DFT results

- CaCO3 in P-1, No. 2, (001)-oriented surface, thickness t = 6.2 Å: mBEEF ionization potential 6.33 eV
- Ba3MgTaNbO9 in P3m1, No. 156, neutral Ba vacancy (V_Ba) (site 3 of 3), 30-atom simulation cell: r2SCAN+D3(BJ) net spin moment of the cell 1.999 μB, largest spin moment on one atom 0.387 μB